Calculated properties

At the rSCAN level, Al2Mg6Sr (P4/mmm, No. 123) (under biaxial strain of -0.75% in the (001) plane) shows a ΔE vs. the undeformed cell of 0.535 meV per atom and an average in-plane stress (tensile positive) of -0.461 GPa.
According to PBEsol, BaSbO3 (C2/m, No. 12) (under uniaxial strain of +2.25% in the [001] direction) has a ΔE vs. the undeformed cell of 3.712 meV per atom and a uniaxial stress (+ tensile, − compressive) of 3.649 GPa.
According to PET-OMat-S (machine-learned potential), CoNi2Cu3Al6 (Pm) (+4.5% biaxial strain in the (001) plane, other dimensions held) has a ΔE vs. the undeformed cell of 44.07 meV per atom and an average in-plane stress (tensile positive) of 11.25 GPa.
According to PET-OMAD-S (machine-learned potential), Ta6W5Nb (Immm) (-0.5% biaxial strain in the (001) plane) has a ΔE vs. the undeformed cell of 0.585 meV per atom and an average in-plane stress (tensile positive) of -1.151 GPa.